NH$_{3}$ on MeCp-covered Ru(0001) (MeCp coverage 1.9 nm⁻²) (lateral cell area: 1.59 nm²) was studied in rev-vdW-DF2, where its d$_{min}$(N–Ru), adsorbate N to surface Ru equals 2.21 Å and its d$_{max}$(N-H) within the adsorbate equals 1.03 Å.